Computed values

formula, symmetry, case, theory, remark, result
Gd1 In1 O3, "Pnma, No. 62", temperature: 300, r2SCAN meta-GGA, without scattering by spins, "r2SCAN Boltzmann-transport lattice thermal conductivity κ_l along the best-conducting direction at 300 K 2.04 W/(m K); κ_L (avg., isotopically pure, 300 K, r2SCAN-BTE) 1.91 W/(m K); κ_ph,a (300 K, r2SCAN BTE) 2.04 W/(m K); r2SCAN lattice thermal conductivity κ_L in the b direction at 300 K from the phonon Boltzmann equation 1.96 W/(m K); κ_ph ∥ c (300 K, BTE, r2SCAN) 1.69 W/(m K)"
As1 In1 Te1 Zn1, "R3m, No. 160", -, r2SCAN meta-GGA, -, r2SCAN Boltzmann-transport lattice thermal conductivity κ_l along the best-conducting direction at 300 K 12.63 W/(m K); relative increase in r²SCAN κ_lat at T = 300 K on removing phonon-isotope scattering 1.59 %